Calculated properties

Compound	Space group	Case	Theory	Remark	Result
amorphous In-Ga-Zn oxide (In:Ga:Zn = 1:4:1)	-	Ga atom (bonded to 4 O; 3.30 Å from the defect) at interstitial H (charge -1; as H on metal; nearest metals Ga at 1.7 Å, Ga at 1.8 Å, Ga at 2.6 Å, Zn at 2.7 Å and In at 3.1 Å)	DFT-r2SCAN	such values missed their lab check; a learned potential made the glass; usually not the lowest form at this charge	quadrupole interaction constant C_Q of the ⁷¹Ga nucleus -24.0 MHz; quadrupolar asymmetry parameter ηQ 0.57
pristine TiN(100) surface	-	reaction TiCl4 → TiCl3* + Cl* (dissociative adsorption), 1.16 nm² surface cell	RPBE//r²SCAN+rVV10	not checked against measurements; a structure isn't fully relaxed	E(product) − E(separated reactants) -1.19 eV
gas-phase protolysis Ta((CH3)3CN)(N(CH3)2)3 + N2H4 → Ta((CH3)3CN)(N(CH3)2)2(NH2NH) + HN(CH3)2	-	-	ωB97M-V//ωB97X-D3(BJ)	this method missed its lab check on activation energies	ΔH‡ (298 K, singlet path, vs. separated reactants) 3.5 kJ/mol
a-GaZnO (Ga:Zn = 1:5)	-	Zn atom (bonded to 4 O at 1.93 to 2.03 Å) (the higher in coupling of 2 such), quenched, defect-free, sample ID 3	HSE06 on r²SCAN geometries	such values missed their lab check; a learned potential made the glass	zinc-67 quadrupolar coupling C_Q 21.5 MHz
adsorbate-free monoclinic ZrO2(-111) surface	-	ordered monolayer of the thiol C7H8S (R-SH → RS* + H*, R = benzyl, H* on a surface anion)	BEEF-vdW on rev-vdW-DF2 geometries	this kind of calculation missed its lab check; at one density or more, protons moved, so the layer isn't quite the equation's product	coverage Γ with the lowest energy per adsorbed molecule (2.25 or 4.51) 2.25 molecules/nm²
a-In–Ga–Zn–O with cation ratio In:Ga:Zn = 2:1:3	-	O atom (bonded to 3 In at 2.04 to 2.18 Å), quenched, defect-free, sample ID 3	HSE06 on r²SCAN geometries	such values missed their lab check; a learned potential made the glass	C_Q (e²qQ/h) of ¹⁷O 5.45 MHz
Cl-modified a-HfO2 (O → 2 Cl, 7.5 per nm²), initially bare	-	recoil ejection of HfCl4 from the surface, whole HfCl4 group kicked away from the surface along its normal, ligands shared with neighbours included, 2 Hf-Cl and 1 Cl-Hf surface bonds, Hf 1.39 Å below the topmost atom, 1.19 nm² slab cell at 0 K, single trajectory, 5.693 eV recoil	r²SCAN molecular dynamics	a learned potential made the glass	HfCl4 restoring force (t = 29.04 fs) 2.17 eV/Å; HfCl4 restoring force (t = 59.04 fs) 1.64 eV/Å; HfCl4 restoring force (t = 95.04 fs) 0.72 eV/Å; HfCl4 restoring force (t = 131.04 fs) 0.56 eV/Å; HfCl4 restoring force (t = 167.04 fs) 0.68 eV/Å; HfCl4 restoring force (t = 206.04 fs) 0.67 eV/Å
GaMe3 adsorbed on β-Si3N4(0001) with 6.0 Cl and 6.0 NH per nm²	-	undissociated, 0.67 molecules/nm²	rev-vdW-DF2//r²SCAN+rVV10	not checked against measurements; at best metastable, as a reacted form is lower in r2SCAN+rVV10	ΔE_ads (negative means binding) -0.33 eV
amorphous Ga-Zn oxide (Ga:Zn = 1:1)	-	O atom (neighbours Ga at 1.84 Å (which has 4 O), Zn at 1.93 Å (4 O), Zn at 2.12 Å (4 O), Zn at 2.20 Å (4 O)), defect-free, quenched sample 8	HSE06 ΔSCF on r²SCAN geometries	not checked against measurements; a learned potential made the glass	ΔEB(O 1s) with respect to the pristine-film O average 0.30 eV
CH3Br* on Si-terminated HfSi(210) (cell axes b < c < a)	-	-	rev-vdW-DF2	-	ΔZPE_ads 0.02 eV; q_ads (Bader) -0.05 e; ΔWF on adsorption, 1.07 nm² per adsorbate -0.64 eV; highest harmonic wavenumber of the adsorbate 3104 1/cm
α-Al2O3	R-3c	interstitial F, charge +1	DFT-PBEsol	-	minimum fluorine–aluminum separation r_min 1.82 Å; spring constant for stretching between fluorine and the closest aluminum atom 6.7 eV/Å²; F–Al distance to the 2nd nearest Al atom 1.91 Å; F–Al stretching force constant for the 2nd nearest Al atom 2.6 eV/Å²; minimum fluorine–oxygen separation r_min 2.09 Å; spring constant for stretching between fluorine and the closest oxygen atom 6.5 eV/Å²
4H-carborundum	P63mc	P_C–C_i, hexagonal C site, spin moment 1 μB in charge state 0 and 0 μB in charge state -1	HISS	-	ΔQ (0/-1) 1.10 amu^½ Å; largest atomic displacement between the 0 and -1 charge states 0.12 Å
O(2×2)/Ru(0001) surface with hcp-site O at 1/4 ML coverage	-	Br atom (bonded to Ti, and to 2 Ru of the surface; Br-Ti 2.86 Å, Br-surface Ru 2.61 to 2.62 Å) of intact adsorbed TiBr4, surface coverage 0.99 nm⁻²	r²SCAN+rVV10	partly dissociated, with a bond stretched by over 18%; at best metastable, as a reacted form is lower; a bond of the surface opens	height relative to the topmost heavy atom of the surface before adsorption 1.1 Å
Ru diffusion along the Ir Σ5(001) twist GB (fcc)	-	-	DFT-r2SCAN	this method missed its lab check; not relaxed in its magnetic state	activation energy in the easiest direction minus the bulk value -1.68 eV; effective boundary activation energy with segregation, Qgb + E_seg, minus the bulk activation energy (lowest-Q direction) -1.73 eV
silicon diffusion along the Σ11 (332)[1-10] symmetric tilt grain boundary in face-centered cubic aluminum	-	-	DFT-PBEsol	the same calculation in r2SCAN missed its lab check	relative energy of substitutional Si, referenced to the most stable Si state there 0.00 eV; excess energy of the Si_Al–V_Al defect complex over the most favorable Si state there 0.39 eV; excess energy of interstitial or interstitialcy Si over the most favorable Si state there 0.15 eV
boron monoarsenide	F-43m	C_As substitutional defect at a 30° Shockley partial with B core, Burgers vector 1/6⟨112⟩, line along ⟨110⟩, glide plane (111), core structure: glide set, with its core atoms paired along the line, one defect per 13.5 Å of line	DFT-r2SCAN	-	shortest bond length of C at the dislocation core in the -1 charge state 1.67 Å; Löwdin Q(C), core site, charge state -1 -0.32 e; distance from the dislocation core center to the most stable site, q = -1 5.3 Å; excess Voronoi volume, in the undecorated dislocation core, of the lowest-energy site for defect charge -1 -3.6 %
a-In–Ga–Zn–O with cation ratio In:Ga:Zn = 3:2:1	-	O atom (bonded to 2 In and 1 Ga at 1.82 to 2.15 Å), quenched, defect-free, sample ID 5	HSE06 on r²SCAN geometries	such values missed their lab check; a learned potential made the glass	C_Q (e²qQ/h) of ¹⁷O 3.85 MHz
N dopant at the fcc-Cu Σ17[001](410) STGB	-	1 solute atom per 0.79 nm²	DFT-r2SCAN	this method missed its lab check	impurity segregation energy at the preferred site with respect to an interstitial position in bulk Cu (negative = exothermic) -1.07 eV
clean InAs(001)-β2(2×4)	-	reaction Al(CH3)3(g) → Al(CH3)2* + CH3* (dissociative adsorption) at the two atoms of one dimer (bare As and bare As), the dimer is a top one, 2.96 nm² cell	r²SCAN+rVV10	-	Al-As bond length of the newly formed bond in the product 2.44 Å; C-As bond length of the newly formed bond in the product 1.99 Å
zinc-blende GeSi	F-43m	interstitial Cr, ordered model, charge +1, 5 unpaired electrons	PBEsol (partly with r²SCAN force constants) + T-matrix	not checked against measurements; leaves out scattering by the defect's spin or reorientation; the real, disordered material conducts heat much less well	lowest phonon resonance frequency (sharp or broad resonance) in the scattering phase shifts 4.4 THz
α-AlF3(01-12) at its fivefold site	-	reaction Al* + 3 F* + PEt3(g) → Al vacancy + AlF3(PEt3)(g) at a top Al atom (originally bonded to 5 F), 1.92 nm² cell	RPBE//r²SCAN+rVV10	not checked against measurements	net reaction energy per atom removed 1.88 eV
solid Lu(C13H32N3Si2)(hmds)2 (C13H32N3Si2 has SMILES CC(C)N=C([N-]C(C)C)N([Si](C)(C)C)[Si](C)(C)C)	-	hypothetical molecular crystal isostructural with its cerium counterpart, space group P21/c, 4 formula units per primitive cell	rev-vdW-DF2	this method missed its lab check on differences between like compounds; this functional's sublimation energies depend on the pseudopotentials	static sublimation energy without vibrational contributions 164.7 kJ/mol; sublimation enthalpy at 298 K, estimated as the static lattice energy magnitude minus 2RT 159.8 kJ/mol; rigid-molecule static sublimation energy (in-crystal molecular geometry) 177.8 kJ/mol; conformational energy change from the in-crystal to the relaxed gas-phase geometry -13.1 kJ/mol
hexagonal lanthanum(III) oxide	-	Ge_La–Ge_La, q = -1, S = 1/2, approximately C1 symmetry	DD-PBE0 on HSE06 geometries	this charge is never the stable one	net unpaired spin on all germanium atoms combined 0.50 electrons; net unpaired spin on all lanthanum atoms combined 0.04 electrons; net unpaired spin on all oxygen atoms combined 0.46 electrons
Ge–H bond oxidation in GeH3-H by aqueous H2SO5	-	3 extra explicit H2O, preassociated etchant at 1 mol/L, concerted oxidation	PBE0-D3(BJ)/SMD//B3LYP-D4	this method missed its lab check; B3LYP-D4 and ωB97M-V disagree, so the saddle may be misplaced; ωB97M-V's barriers for Ge and SiGe are far above those from measured etch rates	largest free energy barrier at 25 °C measured from the reactants or any preceding minimum 96.9 kJ/mol; log10 of the Eyring rate constant per bond (s⁻¹) at 25 °C and 1 M preassociated etchant -4.2
Cl/Si(100) at a coverage of 10.2 atoms/nm² (starting from the clean p(2×2) buckled-dimer surface)	-	one impact of a neutral 50 eV Ar atom, normal incidence, aimed 0.1 Å from the highest atom (Cl), path passing 0.10 Å from Cl 1.0 Å above the top and 1.68 Å from Si at the top, slab at 0 K	r²SCAN+rVV10 on r²SCAN geometries	not checked against measurements; not converged with the k-mesh; a longer run might end differently; one trajectory, not a mean	total-energy difference, final state (relaxed slab, departed species at rest) minus initial state (undisturbed slab, free projectile) 7.52 eV
amorphous In-Ga oxide (In:Ga = 2:1)	-	O atom (neighbours Ga at 2.08 Å (which has 5 O), In at 2.17 Å (4 O), In at 2.25 Å (5 O), In at 2.32 Å (6 O); 3.05 Å from the defect) at an O vacancy (charge +2; the missing O was bonded to 3 In; nearest metals In at 2.3 Å, In at 2.6 Å, Ga at 2.9 Å, In at 3.3 Å and Ga at 3.4 Å), 1 eV broadening, energy scale calibrated to ZnO's measured peak	LAK with a full core hole on r²SCAN geometries	such values missed their lab check; a learned potential made the glass	leading-edge position of the O K-edge XAS at σ_abs = 0.25 Mb 530.60 eV; center of mass of the O K-edge XAS spectrum between 528 and 548 eV 538.02 eV; photon energy of the 1st of 3 absorption maxima at the oxygen K edge 532.1 eV; O K-edge NEXAFS peak energy (2nd peak out of 3) 534.2 eV; energy of the 3rd of 3 absorption maxima at the oxygen K edge 539.5 eV
the reaction H2O* + O* → 2 OH* on Rh(100)	-	-	optB88-vdW//rev-vdW-DF2	the same calculation in rev-vdW-DF2 missed its lab check; the saddle is mainly another motion than the bond's breaking; the top lies below the separated reactants or products	barrier height from the separately adsorbed reactants -0.09 eV
reaction Al(dmap)Cl* → Al(dmap)* + Cl* on Al-terminated Ni2Al3(10-11)	-	dmap: 1-dimethylamino-2-propoxide	optB88-vdW//rev-vdW-DF2	the same calculation in rev-vdW-DF2 missed its lab check; an earlier saddle may be higher	forward barrier Ea,fwd, referenced to the adsorbed reactant 0.44 eV
HfSiO4	I41/amd	Ti on Hf's site next to a vacancy of Si, charge -1, spin 1/2, about C2v symmetry	PBEsol on HSE06 geometries	-	net unpaired spin on all hafnium atoms combined -0.01 electrons; net unpaired spin on all oxygen atoms combined 1.01 electrons; net unpaired spin on all silicon atoms combined 0.00 electrons; net unpaired spin on all titanium atoms combined 0.00 electrons
carbon	Fd-3m	Ba_C defect, [defect] = 1×10²⁰ cm⁻³, q = -2, ignoring scattering from mobile carriers	r²SCAN + T-matrix and Boltzmann transport	this method missed its lab check on dopants that give free carriers	kL (T = 200 K) 481 W/(m·K); kL (T = 400 K) 352 W/(m·K); kL (T = 600 K) 323 W/(m·K)
a-In–Ga–Zn–O with cation ratio In:Ga:Zn = 2:1:2	-	Ga atom (bonded to 4 O; 3.23 Å from the defect) at an O vacancy holding two H (charge 0; as two H on metals; the missing O was bonded to 3 In and 1 Zn; nearest metals In at 2.0 Å, Zn at 2.1 Å, In at 2.2 Å, In at 2.3 Å and Zn at 3.6 Å)	DFT-r2SCAN	such values missed their lab check; a learned potential made the glass	quadrupole interaction constant C_Q of the ⁷¹Ga nucleus -12.2 MHz; quadrupolar asymmetry parameter ηQ 0.55
titanium disilicide	Cmcm	B_i defect, most favorable position, B surrounded by 3 Si and 2 Ti atoms	DFT-r2SCAN	-	minimum B-Si distance 1.93 Å; minimum B-Ti distance 2.03 Å; distance between the B atom and the closest Ti site of the perfect lattice 1.78 Å